Calculated properties

PBEsol predicts that Al2Co3Cu (P4/mmm, #123) has an atomic orbital magnetic moment (most magnetic element) of 0.018 μ_B, a polycrystalline Poisson's ratio ν (Hill average) of 0.270, a polycrystalline longitudinal elastic wave velocity vl of 6.762 km/s, a polycrystalline transverse sound velocity of 3.798 km/s and a θD from the mean sound velocity of 563.8 K. PET-OMat-S (machine-learned potential) gives Co6Fe5Ga (Cmmm, #65) ([001], [010] shear strain component = +2.25%) a total energy per atom referenced to zero strain of 2.374 meV/atom and a σ_shear of 2.917 GPa. HSE06 predicts that Nb3PdTa2 (Cmmm, #65) has a DOS within ~0.2 eV of EF of 0.701 states/eV per atom, a Voigt–Reuss–Hill shear modulus of 49.91 GPa, a polycrystalline Young's modulus (Hill) of 137.9 GPa, a polycrystalline Poisson's ratio ν (Hill average) of 0.382, a polycrystalline longitudinal elastic wave velocity vl of 4.678 km/s and a polycrystalline transverse sound velocity of 2.047 km/s. HSE06 gives BrI6Rb (C2/m, #12) (in the unit cell of CsBrI6) (remark: doubtful: the step to a band edge, which was taken from another method's bands, may not hold here) a calculated direct band gap of 1.816 eV.